Simulation summary

* LaNiRhGa2 (space group P4/nmm): r²SCAN electronic DOS at the Fermi energy 0.47 per eV per atom